| Compound | Space group | Theory | Remark | Result |
|---|---|---|---|---|
| orthorhombic OsSrH$_{8}$ | Ccce, orthorhombic | r²SCAN+rVV10 | - | ρ$_{calc}$ 5.18 g cm⁻³; E$_{hull}$ (compound itself excluded from the hull) -41 meV/atom; cohesion energy 3.26 eV atom⁻¹ |
| rhombohedral Ca$_{3}$S$_{2}$Br$_{2}$ | R$\bar{3}$m, rhombohedral | r²SCAN+rVV10 | - | magnetization M 0.0 μB/atom |
| monoclinic MoNbSeS$_{2}$ | P2$_{1}$/m, monoclinic | r²SCAN, for the best-conducting or the mean polarisation | above a zero of ε1 at 0.92 eV that is too damped to count | energy of the lowest-lying plasmon mode for the most conducting or the mean polarization 22.58 eV |
| tetragonal ordered NaGa$_{0.5}$Al$_{0.5}$SiO$_{4}$ | P$\bar{4}$, tetragonal | HSE06 hybrid DFT | - | computed min. direct gap 6.41 eV |
| tetragonal GaCsI$_{4}$ | I$\bar{4}$2m, tetragonal | r²SCAN+rVV10 | - | ρ$_{calc}$ 3.94 g cm⁻³; E$_{hull}$ (compound itself excluded from the hull) 35 meV/atom; cohesion energy 2.61 eV atom⁻¹ |
| tetragonal NaBF$_{4}$ | I$\bar{4}$2m, tetragonal | r2SCAN meta-GGA | - | highest piezoelectric coupling k² for thickness-longitudinal vibration 1.8 %; maximum longitudinal piezoelectric coefficient d$_{33}$ 4.9 pC/N; maximum longitudinal piezoelectric constant e$_{33}$ 0.20 C/m²; maximum e$_{31}$,f 0.23 C/m²; maximum longitudinal piezoelectric voltage coefficient 125.1 mV m/N; maximum piezoelectric energy-harvesting FOM (e$_{31}$,f)²/(ε_0ε_r) 1.5 GPa |
| tetragonal Sn$_{2}$BaSeI$_{4}$ | I4/mcm, tetragonal | r²SCAN+rVV10, averaged at 300 K | - | average hole effective mass 0.46 m_0 |
| rhombohedral ScCoCa$_{3}$O$_{6}$ | R$\bar{3}$c, rhombohedral | r2SCAN meta-GGA | - | computed min. direct gap 2.46 eV |
| Pd4Pt5In2Sn | P4/mmm | r2SCAN meta-GGA | - | ΔH$_{f}$ -0.5 eV atom⁻¹ |
| trigonal Sr$_{2}$N | P$\bar{3}$m1, trigonal | r2SCAN meta-GGA | - | magnetization M 0.0 μB/atom |
| triclinic NbS$_{2}$ICl | P$\bar{1}$, triclinic | HSE06 hybrid DFT | - | computed min. direct gap 2.30 eV |
| rhombohedral WPb$_{2}$CaO$_{6}$ | R3, rhombohedral | r²SCAN+rVV10 | - | ΔH$_{f}$ -2.2 eV atom⁻¹ |